Calculated properties

## K2SnSi3O9 (R3)
r2SCAN meta-GGA results
mean Bader charge (K): 0.89 e
mean Bader charge (Sn): 2.68 e
mean Bader charge (Si): 3.32 e
mean Bader charge (O): -1.60 e

## monoclinic GeIrSe (P21, #4)
r2SCAN meta-GGA results
mean Bader charge (Ge): 0.62 e
mean Bader charge (Ir): -0.33 e
mean Bader charge (Se): -0.28 e

## hexagonal Hf3C2P (P63/mmc, #194)
r2SCAN meta-GGA results
mean Bader charge (Hf): 1.96 e
mean Bader charge (C): -2.16 e
mean Bader charge (P): -1.57 e

## In2GaBi (P4/mmm)
r2SCAN+rVV10 results
mean Bader charge (In): 0.11 e
mean Bader charge (Ga): -0.01 e
mean Bader charge (Bi): -0.20 e

## monoclinic Y4IrCl5 (C2/m, #12)
r2SCAN+rVV10 results
mean Bader charge (Y): 1.78 e
mean Bader charge (Ir): -2.99 e
mean Bader charge (Cl): -0.83 e

## monoclinic BaPd3Bi2 (C2/m, #12)
r2SCAN meta-GGA results
mean Bader charge (Ba): 1.30 e
mean Bader charge (Pd): -0.46 e
mean Bader charge (Bi): 0.05 e

## trigonal Na2CoCuH6 (P-3m1, #164)
r2SCAN meta-GGA results
mean Bader charge (Na): 0.86 e
mean Bader charge (Co): 0.32 e
mean Bader charge (Cu): 0.35 e
mean Bader charge (H): -0.40 e

## orthorhombic C6H5ClIN (P212121, #19)
r2SCAN+rVV10 results
mean Bader charge (C): 0.05 e
mean Bader charge (H): 0.22 e
mean Bader charge (N): -1.25 e
mean Bader charge (I): 0.12 e
mean Bader charge (Cl): -0.28 e

## LaMg3Ru (P21/m)
r2SCAN meta-GGA results
mean Bader charge (La): 0.98 e
mean Bader charge (Mg): 0.72 e
mean Bader charge (Ru): -3.15 e

## orthorhombic YSc5Ir6 (Cmmm, #65)
r2SCAN meta-GGA results
mean Bader charge (Y): 1.66 e
mean Bader charge (Sc): 1.64 e
mean Bader charge (Ir): -1.64 e

## Rb3Ag2CaBr9 (P-3m1)
r2SCAN+rVV10 results
mean Bader charge (Rb): 0.88 e
mean Bader charge (Ag): 0.68 e
mean Bader charge (Ca): 1.52 e
mean Bader charge (Br): -0.61 e

## monoclinic La4RuTe3 (P2/c, #13)
r2SCAN+rVV10 results
mean Bader charge (La): 1.47 e
mean Bader charge (Ru): -1.98 e
mean Bader charge (Te): -1.30 e

## tetragonal PZO (PbZrO3) (P4mm, #99)
r2SCAN meta-GGA results
mean Bader charge (Pb): 1.39 e
mean Bader charge (Zr): 2.65 e
mean Bader charge (O): -1.35 e

## monoclinic VWP4 (Cm, #8)
r2SCAN meta-GGA results
mean Bader charge (V): 1.23 e
mean Bader charge (W): 1.06 e
mean Bader charge (P): -0.57 e

## monoclinic Sc4Ti2Ga3N3 (C2/c, #15)
r2SCAN meta-GGA results
mean Bader charge (Sc): 1.60 e
mean Bader charge (Ti): 1.49 e
mean Bader charge (Ga): -1.17 e
mean Bader charge (N): -1.96 e

## Ti3Mn2Au (P4/mmm)
r2SCAN meta-GGA results
mean Bader charge (Ti): 1.11 e
mean Bader charge (Mn): -1.00 e
mean Bader charge (Au): -1.34 e

## monoclinic Tl2AgU2Se6 (C2/m, #12)
r2SCAN+rVV10 results
mean Bader charge (Tl): 0.59 e
mean Bader charge (Ag): 0.42 e
mean Bader charge (U): 1.97 e
mean Bader charge (Se): -0.92 e

## triclinic Hg3Br5F (P-1, #2)
r2SCAN+rVV10 results
mean Bader charge (Hg): 0.81 e
mean Bader charge (Br): -0.35 e
mean Bader charge (F): -0.68 e

## orthorhombic Au4In (Imma, #74)
r2SCAN meta-GGA results
mean Bader charge (Au): -0.24 e
mean Bader charge (In): 0.95 e

## trigonal Ba3AgBi2O9 (P-3m1, #164)
r2SCAN meta-GGA results
mean Bader charge (Ag): 1.22 e
mean Bader charge (Ba): 1.61 e
mean Bader charge (Bi): 2.42 e
mean Bader charge (O): -1.21 e

## YRu2SiP (I4mm)
r2SCAN meta-GGA results
mean Bader charge (Y): 1.77 e
mean Bader charge (Ru): -0.74 e
mean Bader charge (Si): 0.48 e
mean Bader charge (P): -0.77 e

## monoclinic CuVO(SeO3)2 (P21/c, #14)
r2SCAN+rVV10 results
mean Bader charge (Cu): 1.26 e
mean Bader charge (V): 2.14 e
mean Bader charge (Se): 2.10 e
mean Bader charge (O): -1.09 e

## monoclinic CrPdPt3 (C2/m, #12)
r2SCAN meta-GGA results
mean Bader charge (Cr): 1.06 e
mean Bader charge (Pd): 0.05 e
mean Bader charge (Pt): -0.37 e

## hexagonal LaHBr2 (P63/mmc, #194)
r2SCAN+rVV10 results
mean Bader charge (La): 1.92 e
mean Bader charge (H): -0.60 e
mean Bader charge (Br): -0.66 e

## tetragonal ZrNi2Ga2 (P4/nmm, #129)
r2SCAN meta-GGA results
mean Bader charge (Zr): 1.68 e
mean Bader charge (Ni): -0.71 e
mean Bader charge (Ga): -0.12 e

## tetragonal LiMnVF6 (P42nm, #102)
r2SCAN+U results
mean Bader charge (Li): 0.93 e
mean Bader charge (Mn): 1.67 e
mean Bader charge (V): 2.13 e
mean Bader charge (F): -0.79 e

## tetragonal Ba2TaVO6 (I4/mmm, #139)
r2SCAN+U results
mean Bader charge (Ba): 1.58 e
mean Bader charge (Ta): 2.94 e
mean Bader charge (V): 1.98 e
mean Bader charge (O): -1.35 e

## full-Heusler Co2ZrGa (Fm-3m)
r2SCAN meta-GGA results
mean Bader charge (Co): -0.65 e
mean Bader charge (Zr): 1.44 e
mean Bader charge (Ga): -0.14 e

## monoclinic BiSb7Te12 (C2/m, #12)
r2SCAN+rVV10 results
mean Bader charge (Bi): 0.76 e
mean Bader charge (Sb): 0.60 e
mean Bader charge (Te): -0.41 e

## SrPbCdO2Cl2 (Cm)
r2SCAN meta-GGA results
mean Bader charge (Sr): 1.63 e
mean Bader charge (Pb): 1.30 e
mean Bader charge (Cd): 1.20 e
mean Bader charge (O): -1.28 e
mean Bader charge (Cl): -0.79 e

## BaLa2F8 (C2/m)
r2SCAN meta-GGA results
mean Bader charge (Ba): 1.74 e
mean Bader charge (La): 2.38 e
mean Bader charge (F): -0.81 e

## orthorhombic La3NiSi2 (Pnma, #62)
r2SCAN meta-GGA results
mean Bader charge (La): 1.30 e
mean Bader charge (Ni): -0.82 e
mean Bader charge (Si): -1.54 e